Computed values

- otherwise clean Ge(001)-(2×1) surface, reaction BH2* → BH* + H* (decomposition of an adsorbed fragment; the group's H moves to a surface Ge atom that is three or more bonds from its site, and its B atom bonds to a surface Ge atom that is two bonds from its site) at the two atoms of one dimer (Ge-BH2 and Ge-H), in-plane supercell area 2.56 nm²: r2SCAN+rVV10 (remark: a state with two lone dangling bonds may have a lower, spin-polarized form; the surface rearranged as it relaxed) bond distance of the new H-Ge bond in the product state 1.55 Å, bond distance of the new B-Ge bond in the product state 2.07 Å
- otherwise clean Si(001)-2×1, with its top layer of Ge, reaction BH* → B* + H* (decomposition of an adsorbed fragment; the group's H moves to a surface Ge atom that is two bonds from its site) bridging the two atoms of one dimer (Ge and Ge), 2.36 nm² cell: r2SCAN+rVV10 (remark: other bonds change too) bond distance of the new H-Ge bond in the product state 1.54 Å